Simulation summary

- Ti$_3$Ga$_4$ in Immm, +1% [100] uniaxial strain: r2SCAN calculated band-gap energy 0.00 eV
- RuNi$_3$GeSi$_3$ in R3: LDA (remark: doubtful: it includes the strain energy of another functional's geometry) enthalpy of formation -0.52 eV atom⁻¹
- Zr3Pt2Si4 in C2/m, +1.5% biaxial strain in the (010) plane: r2SCAN mean atomic volume 17.0 Å³ per atom
- CaMg5ZnCu in C2: r2SCAN lattice constant a 9.265 Å, lattice parameter b 10.50 Å, unit-cell parameter c 4.026 Å, theoretical density 2.734 g/cm^3, mean NN distance 2.781 Å
- SrZn$_4$Ge$_3$ in P4/mmm: r²SCAN+D3(BJ) electronic DOS in a window of about ±0.2 eV centered on the Fermi energy 0.199 states/eV per atom
- YSiGe in P$\bar{6}$m2, P$\bar{6}$m2 configuration, 33% heteroatomic pairs: r2SCAN (remark: doubtful) electronic DOS in a window of about ±0.4 eV centered on the Fermi energy 0.508 states/eV per atom
- Ni$_8$Li in I4/mmm: PBEsol+SOC electronic DOS in a window of about ±0.2 eV centered on the Fermi energy 1.569 states/eV per atom, maximum site-projected spin moment 0.565 μB, largest single-atom μ$_{orb}$ (magnitude) 0.047 μB
- Hg$_7$Cu in Cmmm: AM05 electronic DOS in a window of about ±0.2 eV centered on the Fermi energy 0.315 states/eV per atom